{"compound": "low-density non-crystalline InGaZnO4 (mass density 4.75 g/cm³)", "system": "O atom (bonded to 1 In and 2 Ga; 2.95 Å from the defect) at an O vacancy holding two H (charge 0; as two H on metals; the missing O was bonded to 1 In and 3 Zn; nearest metals Zn at 1.9 Å, In at 2.0 Å, Zn at 2.1 Å, Zn at 2.9 Å and Zn at 3.1 Å)", "method": "HSE06 on r²SCAN geometries", "remark": "such values missed their lab check; a learned potential made the glass", "¹⁷O quadrupole coupling constant (C_Q) [MHz]": 6.37}